Calculated properties

compound; symmetry; theory; result
In3Pt2; P-3m1; PBEsol; "density of states N(E) averaged over approximately E_F ± 0.2 eV 0.243 states/eV per atom; Hill-averaged shear modulus G_H 44.60 GPa; Young's modulus (Voigt–Reuss–Hill average) 120.0 GPa; C11 178.8 GPa; C12 107.6 GPa; C13 91.53 GPa"
NiGeO3; Cmcm; PBEsol; "density of states N(E) averaged over approximately E_F ± 0.2 eV 0.087 states/eV per atom; spin polarization P close to the Fermi level -99.99 %; largest atomic spin magnetic moment 1.530 μB"